Calculated properties

crystal & space group & method & remark & result \\
\hline
AlSe (aluminium monoselenide) & P6$_{3}$/mmc, No. 194 & r2SCAN+rVV10 & - & lattice thermal conductivity along the a axis at 300 K from the Boltzmann transport equation with r2SCAN 35.16 W/(m K); κ$_{L}$ along b at 300 K (r2SCAN, phonon BTE) 35.16 W/(m K); r2SCAN BTE lattice thermal conductivity along c at 300 K 1.99 W/(m K); cutoff MFP giving half of the total lattice thermal conductivity at 300 K by the BTE with the r2SCAN meta-GGA 99.3 nm; r2SCAN-BTE orientationally averaged lattice thermal conductivity at 300 K in the isotopically pure limit 27.62 W/(m K); 4ph scattering rate Γ$_{4ph}$ normalised by the total rate for heat-carrying modes at 300 K (BTE with r2SCAN force constants) 11.0 % \\
tetragonal lanthanum orthovanadate & - & r²SCAN & - & lattice thermal conductivity along the a axis at 300 K from the Boltzmann transport equation with r2SCAN 7.09 W/(m K); κ$_{L}$ along b at 300 K (r2SCAN, phonon BTE) 7.09 W/(m K); r2SCAN BTE lattice thermal conductivity along c at 300 K 9.97 W/(m K); cutoff MFP giving half of the total lattice thermal conductivity at 300 K by the BTE with the r2SCAN meta-GGA 38.2 nm; r2SCAN-BTE orientationally averaged lattice thermal conductivity at 300 K in the isotopically pure limit 8.06 W/(m K); 4ph scattering rate Γ$_{4ph}$ normalised by the total rate for heat-carrying modes at 300 K (BTE with r2SCAN force constants) 7.9 % \\
orthorhombic Sr$_{2}$ScGaO$_{5}$ & - & r²SCAN & - & lattice thermal conductivity along the a axis at 300 K from the Boltzmann transport equation with r2SCAN 3.04 W/(m K); κ$_{L}$ along b at 300 K (r2SCAN, phonon BTE) 3.16 W/(m K); r2SCAN BTE lattice thermal conductivity along c at 300 K 3.18 W/(m K); cutoff MFP giving half of the total lattice thermal conductivity at 300 K by the BTE with the r2SCAN meta-GGA 31.1 nm; r2SCAN-BTE orientationally averaged lattice thermal conductivity at 300 K in the isotopically pure limit 3.13 W/(m K); 4ph scattering rate Γ$_{4ph}$ normalised by the total rate for heat-carrying modes at 300 K (BTE with r2SCAN force constants) 10.1 % \\
Nb$_{3}$SiN & Cmcm, No. 63 & r²SCAN & without scattering by electrons; metallic, and in good metals electrons carry most of the heat; the lattice part leaves out scattering by electrons, so may be too high & lattice thermal conductivity along the a axis at 300 K from the Boltzmann transport equation with r2SCAN 23.82 W/(m K); κ$_{L}$ along b at 300 K (r2SCAN, phonon BTE) 12.65 W/(m K); r2SCAN BTE lattice thermal conductivity along c at 300 K 22.41 W/(m K); r2SCAN-BTE orientationally averaged lattice thermal conductivity at 300 K in the isotopically pure limit 19.71 W/(m K); r2SCAN Boltzmann-transport lattice thermal conductivity κ$_{l}$ along the best-conducting direction at 300 K 23.82 W/(m K) \\
OsAsP & P2/m & r2SCAN+rVV10 & - & lattice thermal conductivity along the a axis at 300 K from the Boltzmann transport equation with r2SCAN 29.94 W/(m K); κ$_{L}$ along b at 300 K (r2SCAN, phonon BTE) 30.96 W/(m K); r2SCAN BTE lattice thermal conductivity along c at 300 K 31.20 W/(m K); cutoff MFP giving half of the total lattice thermal conductivity at 300 K by the BTE with the r2SCAN meta-GGA 120.9 nm; r2SCAN-BTE orientationally averaged lattice thermal conductivity at 300 K in the isotopically pure limit 31.02 W/(m K); 4ph scattering rate Γ$_{4ph}$ normalised by the total rate for heat-carrying modes at 300 K (BTE with r2SCAN force constants) 2.0 % \\
CaGd2O4 & Fd-3m & r²SCAN & without scattering by spins & lattice thermal conductivity along the a axis at 300 K from the Boltzmann transport equation with r2SCAN 12.12 W/(m K); κ$_{L}$ along b at 300 K (r2SCAN, phonon BTE) 12.12 W/(m K); r2SCAN BTE lattice thermal conductivity along c at 300 K 12.12 W/(m K); r2SCAN-BTE orientationally averaged lattice thermal conductivity at 300 K in the isotopically pure limit 12.29 W/(m K); r2SCAN Boltzmann-transport lattice thermal conductivity κ$_{l}$ along the best-conducting direction at 300 K 12.12 W/(m K) \\
CaLaMgTaO$_{6}$ & Pc, No. 7 & r²SCAN & - & lattice thermal conductivity along the a axis at 300 K from the Boltzmann transport equation with r2SCAN 3.56 W/(m K); κ$_{L}$ along b at 300 K (r2SCAN, phonon BTE) 2.98 W/(m K); r2SCAN BTE lattice thermal conductivity along c at 300 K 3.44 W/(m K); cutoff MFP giving half of the total lattice thermal conductivity at 300 K by the BTE with the r2SCAN meta-GGA 46.2 nm; r2SCAN-BTE orientationally averaged lattice thermal conductivity at 300 K in the isotopically pure limit 3.38 W/(m K); 4ph scattering rate Γ$_{4ph}$ normalised by the total rate for heat-carrying modes at 300 K (BTE with r2SCAN force constants) 5.8 % \\
Y$_{4}$SnN$_{3}$ & P6$_{3}$/mmc, No. 194 & r²SCAN & without scattering by electrons; metallic, and in good metals electrons carry most of the heat; the lattice part leaves out scattering by electrons, so may be too high & lattice thermal conductivity along the a axis at 300 K from the Boltzmann transport equation with r2SCAN 9.51 W/(m K); κ$_{L}$ along b at 300 K (r2SCAN, phonon BTE) 9.51 W/(m K); r2SCAN BTE lattice thermal conductivity along c at 300 K 5.11 W/(m K); r2SCAN-BTE orientationally averaged lattice thermal conductivity at 300 K in the isotopically pure limit 8.13 W/(m K); r2SCAN Boltzmann-transport lattice thermal conductivity κ$_{l}$ along the best-conducting direction at 300 K 9.51 W/(m K) \\